compound; symmetry; system; method; remark; result
cubic antiperovskite Ca₃GeO; Pm3̄m, no. 221; P = 2 GPa; BLYP; doubtful; lowest Γ-point phonon frequency excluding acoustic modes (imaginary reported as negative) 90.96 1/cm
Heusler AlCo₂Ti; -; uniaxial strain ∥ [110]: +1%; r2SCAN; -; lowest Γ-point phonon frequency excluding acoustic modes (imaginary reported as negative) 230.8 1/cm
InAgPdCo; Pmmm, no. 47; -; HSE06; -; lowest Γ-point phonon frequency excluding acoustic modes (imaginary reported as negative) 97.93 1/cm
hexagonal MnCoGe; P63/mmc; +1.5% uniaxial strain along [11-20]; SevenNet-0 (machine-learned potential); -; lowest Γ-point phonon frequency excluding acoustic modes (imaginary reported as negative) -78.39 1/cm
Cu₅Co; Cmmm, no. 65; -; EAM (force field); -; lowest Γ-point phonon frequency excluding acoustic modes (imaginary reported as negative) 149.5 1/cm
CoB2; P63/mmc; on the lattice of RuB2; HSEsol; -; lowest Γ-point phonon frequency excluding acoustic modes (imaginary reported as negative) 214.1 1/cm
ReMoV₂; F4̄3m, no. 216; in the unit cell of V₂MoCr; HSE06; -; lowest Γ-point phonon frequency excluding acoustic modes (imaginary reported as negative) 242.6 1/cm
TlSrB₂O₆; R3̄, no. 148; -; PBEsol; -; lowest Γ-point phonon frequency excluding acoustic modes (imaginary reported as negative) 97.81 1/cm
Ta4Se3S5; Cm; -; r²SCAN+D3(BJ); -; lowest Γ-point phonon frequency excluding acoustic modes (imaginary reported as negative) 88.91 1/cm
InP; I4/m, no. 87; P = 0.5 GPa; PBEsol; -; lowest Γ-point phonon frequency excluding acoustic modes (imaginary reported as negative) 41.46 1/cm
Ga₃AlIn₂P₆; P1, no. 1; -; r2SCAN; -; "lowest Γ-point phonon frequency excluding acoustic modes (imaginary reported as negative) 69.91 1/cm; mean high-frequency relative permittivity 9.137; orientationally averaged refractive index in the long-wavelength limit 3.023"
Co₂B; I4/mcm, no. 140; under biaxial strain of -0.8% in the (001) plane; MACE-MPA-0 (machine-learned potential); -; lowest Γ-point phonon frequency excluding acoustic modes (imaginary reported as negative) 142.4 1/cm